| formula | symmetry | theory | result |
|---|---|---|---|
| BaHfGe$_2$Cl | #9 | MS2 | density of states within about 0.2 eV of the Fermi level 0.367 states/eV per atom |
| CrMn$_{22}$B$_3$C$_3$ | #160 | PBE | largest spin moment on one atom 2.300 μB |